First-principles data

rSCAN gives W2CGe (P6_3/mmc, hexagonal) a DOS within ~0.2 eV of EF of 0.453 states/eV per atom.